Ni2B (I4/mcm), +1% biaxial strain in the (100) plane by PBE (remark: doubtful) -> strain normal to the (100) plane -0.906 %